First-principles data

crystal	system	functional	remark	relative energy of the parent bulk polymorph, referenced to bulk monoclinic P21/c [meV per cation]
isolated slab with 6 metal-atom layers built from bulk P42/nmc ZrO2 in the (110) orientation	hkl in the 3.6 × 3.6 × 5.2 Å cell setting, 1 HF/26 Å² adsorbed on each face	r2SCAN on r2SCAN+rVV10 geometries	not checked against measurements	79.8
free-standing (001) slab of polar orthorhombic (Pca21) Hf0.5Zr0.5O2 with 6 cation layers	c-axis polarization, Hf and Zr occupying alternate planes, 1×2 lateral cell, adsorbed OH⁻ on the positive face and H⁺ on the negative face, each at a coverage of 1 per 53 Å²	r2SCAN on r2SCAN+rVV10 geometries	not checked against measurements	55.3
free-standing (001) slab of polar orthorhombic (Pca21) HfO2 with 6 cation layers	c as polar axis, both surfaces F-substituted, each with 2 × (2 F for one O) per 26 Å², P+ and P− faces as cut	r2SCAN+rVV10	not checked against measurements	44.8